Calculated properties

SCAN+rVV10 predicts that a (010)-oriented film of TaW₃ (approx. thickness: 9 Å, orientation: {110} (parent cubic basis), substitution: Mo for outermost Ta) has a calculated band gap of 0.00 eV.